Calculated properties

Compound; Space group; System; Functional; Remark; Conduction-band effective mass [m₀]; measured
beta-copper(I) iodide; P-3m1; -; rVV10; -; 0.20; CuI (F-43m): electron mass 0.33 m_e (from emission band temperature shift, exciton-electron collision emission)
Cu3Na3P2S8; P1; -; DFT (PBEsol); -; 0.30; -
lithium metagermanate; Imm2; -; hybrid DFT (HSE06); -; 0.47; -
Ga2GeS; I-42d; -; DFT (r2SCAN); -; 0.08; -
Cd5Se3Te2; Imm2; -; LMBJ; -; 0.16; -
ordered AlAs0.6Sb0.4; R3m; -; DFT (PBEsol); -; 0.10; -
GaAgOS; P2_1/c; -; DFT (PBEsol); -; 0.34; -
TaAsO5; P4/n; -; r2SCAN+D3(BJ); -; 0.67; -
rhombohedral perovskite potassium niobate; -; -; MVS; -; 0.89; -
SnCd2S4; I-4; -; HLE16; -; 0.41; -
KCsS; P4/nmm; -; DFT (PBEsol); -; 0.30; -
Zn4BeS5; R3m; -; DFT (r2SCAN); -; 0.22; -
AgCuK4Sb2; C2/m; -; SOGGA; -; 0.37; -
tungsten trioxide; R-3c; -; EV93; -; 0.30; WO3 (P21/c): electron mass 0.9 m_e (298 K, approximate value)
AlZnNO; Pca2_1; -; DFT (PBEsol); -; 0.28; -
ordered Na0.75Li0.25N3; C2/m; -; DFT (r2SCAN); -; 1.13; -
MgSc2SnO6; P-3m1; -; HSEsol; -; 0.55; -
Nb2BiYO8; I-4; -; DFT (r2SCAN); -; 1.68; -
VNbCa3O8; Cm; -; SCAN; doubtful; 4.20; -
ordered Cs0.5Rb0.5SrCl3; Cmmm; -; HSEsol; -; 0.42; -
Ga2CaSr2P4; P1; -; DFT-LDA; -; 0.38; -
YCaAsS; R3m; -; DFT (r2SCAN); doubtful; 0.30; -
Sn2Zn3SiO9; C2; -; mBJ; -; 0.47; -
GeBi2S4; R-3m; -; DFT-LDA; -; 0.21; -
Bi2Ba6K3SbO3; C2/m; -; DFT (r2SCAN); -; 0.16; -
AcFBrI; R3m; -; rVV10; -; 0.63; -
CuAuSeS3; P2_1/m; -; r2SCAN+rVV10; -; 0.72; -
PdAg2F4; P2_1/c; -; DFT (PBEsol); doubtful; 1.57; -
InGeTe3; P-31m; free-standing 2D crystal, 4 layers; HSE12; doubtful; 0.44; -
Te4AsP3S2; Cm; -; DFT-LDA; doubtful; 0.09; -
HgCa2Br6; C2/m; free-standing 2D crystal, 1 layer; r2SCAN+D3(BJ); -; 0.86; -
BaSrCa2Zn2N4; Amm2; -; HISS; -; 0.39; -